| compound | symmetry | system | theory | remark | result |
|---|---|---|---|---|---|
| SnPb3Se2Te2 | Cm, No. 8 | (010)-oriented surface, 4.4 Å thick film | r²SCAN | - | ionization potential (IP) 4.85 eV |
| Sr2Ca2Mg | I4/mmm | - | r2SCAN+SOC | - | density of electronic states g(E) within roughly 0.2 eV on either side of the Fermi level 1.068 states/eV per atom |
| Ca2MnNi4As3 | P-4m2 | neutral H interstitial, 30-atom cell, from the pure elements | PBEsol | not the ground state | defect formation enthalpy ΔH_f -0.42 eV |
| CrV11 | Cmmm, No. 65 | (010)-oriented surface, 6.3 Å thick film | PBEsol | - | density of electronic states g(E) within roughly 0.2 eV on either side of the Fermi level 1.534 states/eV per atom |
| PtCoW | Imm2, No. 44 | - | r²SCAN | - | a-axis length 2.702 Å; lattice constant b 3.702 Å; lattice parameter c 8.181 Å |
| NiCo3Fe3 | I4mm, No. 107 | (110)-oriented surface, 8.7 Å thick film | PBEsol | - | surface energy per unit area 2.86 J m-2 |
| AlAu | P6_3/mcm, No. 193 | (0001)-oriented surface, 4.8 Å thick film | optB88-vdW | doubtful: it includes the strain energy of another functional's geometry | surface energy per unit area 0.91 J m-2 |
| Hf4SSe6Te | P3m1, No. 156 | - | SG4 | - | density of electronic states g(E) within roughly 0.4 eV on either side of the Fermi level 0.155 states/eV per atom |
| CuAg3 | R-3m, No. 166 | - | EAM (force field) | - | single-crystal elastic constant C44 29.26 GPa; Poisson's ratio (Voigt–Reuss–Hill average) 0.364; v_L (polycrystal) 3.974 km s⁻¹; transverse sound velocity v_t of the polycrystalline aggregate 1.837 km s⁻¹; Debye temperature derived from elastic moduli 245.4 K |
| PtIr5 | Cmmm, No. 65 | (100)-oriented surface, 5.8 Å thick film | SevenNet-0 (machine-learned potential) | - | surface energy per unit area 2.77 J m-2 |
| SnY4PTe2 | P2/m, No. 10 | neutral antisite yttrium on the tin sublattice, relative to the pure elements, supercell of 32 atoms | r2SCAN+SOC | doubtful: it includes the strain energy of another functional's geometry | defect formation enthalpy ΔH_f 4.70 eV |
| Ga4Ca | C2/m, No. 12 | - | vdW-DF-C09 | - | density of electronic states g(E) within roughly 0.2 eV on either side of the Fermi level 0.173 states/eV per atom |
| Al4NiRh2Ru | P4mm, No. 99 | (110)-oriented surface, 10.5 Å thick film | LDA | doubtful: it includes the strain energy of another functional's geometry | surface energy per unit area 2.41 J m-2 |
| Ga2Rh2Ge | P-3m1, No. 164 | aluminum substituting for gallium, 1 of 12 replaced | PET-MAD-S 1.6 (machine-learned potential) | - | energy of substitution -0.57 eV |
| W2C | Pbcn, No. 60 | molybdenum substituting for tungsten, 1 of 16 replaced | TM | - | density of electronic states g(E) within roughly 0.4 eV on either side of the Fermi level 0.483 states/eV per atom |
| Pd2PtHf | Cmcm, No. 63 | neutral palladium-site vacancy, 32 atoms/cell | HSE12 | - | density of electronic states g(E) within roughly 0.4 eV on either side of the Fermi level 0.216 states/eV per atom |
| Mo5Nb6Ge | C2/m, No. 12 | neutral antisite germanium on the molybdenum sublattice (site 2 of 3), 24 atoms/cell | PBEsol | - | density of electronic states g(E) within roughly 0.4 eV on either side of the Fermi level 0.608 states/eV per atom |
| Ti2CF2 | P-3m1 | sheet, 3 layers | rVV10 | - | workfunction 4.90 eV |
| ZrTiMo2Ge2 | Pmn21 | - | PBEsol | - | density of electronic states g(E) within roughly 0.4 eV on either side of the Fermi level 0.525 states/eV per atom; ΔE_mix vs. Pnma ZrMoGe and Pnma TiMoGe 11.90 meV atom⁻¹ |
| WMo2Cr | P4mm | - | HSE12s | - | density of electronic states g(E) within roughly 0.4 eV on either side of the Fermi level 0.378 states/eV per atom |
| YMn3Ga4O12 | Im-3 | - | SevenNet-0 (machine-learned potential) | not the ground state | Poisson's ratio (Voigt–Reuss–Hill average) 0.300; v_L (polycrystal) 7.058 km s⁻¹; transverse sound velocity v_t of the polycrystalline aggregate 3.775 km s⁻¹; Debye temperature derived from elastic moduli 575.9 K |
| TlCd2AgS4 | I-42m, No. 121 | tellurium substituting for sulfur, 1 of 16 replaced | HSE06 | doubtful | calculated largest energy gap near the Fermi level 1.060 eV |
| TaPt2Se5Te | Cm | Sb substituting for Te, 1 in 6 | r2SCAN+D3(BJ) | doubtful: the cells may differ in a second way, such as a distortion that only some of them made, so their differences needn't come from the stated change | energy of substitution 0.45 eV |
| SnAuSb2 | I-42d, No. 122 | (110)-oriented surface, 9.0 Å thick film | HSE06 | - | ionization potential (IP) 4.65 eV |
| PtIrW2 | P4/mmm, No. 123 | (110)-oriented surface, 5.8 Å thick film | HSE06 | - | calculated bandgap 0.00 eV |
| KNbO3 | Amm2 | neutral F interstitial, 30-atom cell | HSE06 | - | calculated largest energy gap near the Fermi level 3.521 eV; calculated electronic gap between occupied and empty levels 3.521 eV; net magnetic moment of the simulation cell (spin only) 1 μB; max. atomic spin moment m_s 0.523 μB |
| InRu4Sc5 | P4/mmm, No. 123 | (101)-oriented surface, 6.3 Å thick film | vdW-DF2 | - | workfunction 3.31 eV |
| Cu3Pt2Mo3 | P-4m2, No. 115 | neutral antisite molybdenum on the copper sublattice (next to 4 Cu, 4 Mo and 4 Pt), relative to the pure elements, supercell of 32 atoms | PET-OMAD-S (machine-learned potential) | - | defect formation enthalpy ΔH_f -0.37 eV |
| AlGa2AsTe3 | Cm, No. 8 | (010)-oriented surface, 4.1 Å thick film | HSE06 | - | surface energy per unit area 0.29 J m-2 |
| WTaN | P3m1, No. 156 | - | r²SCAN | - | density of electronic states g(E) within roughly 0.2 eV on either side of the Fermi level 0.580 states/eV per atom; average electron speed at the Fermi level 6.288 10⁵ m/s |
| ScNbC2 | P63/mmc | - | r2SCAN+rVV10 | - | density of electronic states g(E) within roughly 0.2 eV on either side of the Fermi level 0.170 states/eV per atom |
| SnNi | - | (11-20) surface slab, ≈14-Å-thick layer | PBEsol | - | density of electronic states g(E) within roughly 0.2 eV on either side of the Fermi level 0.559 states/eV per atom |